Task: estimate the r2SCAN result for CGe<sub>3</sub>Si<sub>8</sub> in P3m1.
Answer: density of states within about 0.4 eV of the Fermi level 0.051 states/eV per atom

Q: What does BEEF-vdW give for ordered Mg<sub>0.25</sub>Zn<sub>1.75</sub>Si in P-43m?
A: The volume is 18.0 Å³/atom.

Q: What does r2SCAN give for In3GaAs3Sb in R3m?
A: The energy of formation is -0.35 eV/atom.

Q: What does EAM (force field) give for Ti3Cu2Al3 in P3m1 (remark: without LO-TO splitting)?
A: The top optical phonon is 279 cm-1.

Q: What does HSE06 give for sodium zinc antimonide (NaZnSb) in P-6m2?
A: The calculated band gap is 0.53 eV.

Q: What does rMS-RPBEl give for A15 Ti<sub>3</sub>Ir?
A: The density of states within about 0.4 eV of the Fermi level is 1.287 states/eV per atom.

Task: estimate the PBEsol result for RbGaBrCl<sub>2</sub> in P1.
Answer: volume 33.4 Å³/atom

Task: estimate the PBEsol result for TaW<sub>2</sub>MoN<sub>4</sub> in Pmm2 (remark: without LO-TO splitting).
Answer: top optical phonon 594 cm-1

Task: estimate the HSE06 result for Ga7NP3Sb3 in R3m.
Answer: calculated band gap 0.00 eV

Task: estimate the PBEsol result for rubidium magnesium chloride (RbMgCl<sub>3</sub>) in Pm-3m (-1% isotropic strain within the (110) plane).
Answer: static permittivity 9.0

Q: What does r2SCAN give for Pd<sub>2</sub>Au<sub>2</sub>Zn in I4/mmm?
A: The density is 14.36 g/cm³, the mean distance to the nearest neighbour is 2.692 Å, the lattice constant a is 2.943 Å, the lattice constant c is 17.95 Å and the mean distance from the Zn site to its 8 nearest neighbours is 2.590 Å.

Q: What does PET-OMat-S (machine-learned potential) give for Sr<sub>2</sub>NiAuP<sub>2</sub> in P-6m2?
A: The volume is 22.0 Å³/atom.